Formula  Space group  Theory  net magnetic moment μ [μB per atom]
Cd4TeS3  R3m  DFT-HSE06  0.00
triclinic Rb2 S7 Sb4  P-1, #2  r2SCAN+rVV10  0.00
monoclinic Bi1 O6 Sr2 Ta1  C2/m, #12  DFT-r2SCAN  0.00
orthorhombic F1 K1 Nb2 O6 Sr1  Imma, #74  DFT-r2SCAN  0.00